Computed values

| crystal | symmetry | theory | result |
|---|---|---|---|
| CsVTeO6 | Imma | r²SCAN | shear modulus 100 GPa; Young's modulus 240 GPa |
| Ag1 F6 Ge1 Rb1 | No. 149 | r2SCAN+rVV10 | theoretical band gap 3.38 eV |